Lu2In3Ga3N8 (P3m1) by DFT-LDA (remark: doubtful: it includes the strain energy of another functional's geometry) => formation enthalpy -0.7 eV per atom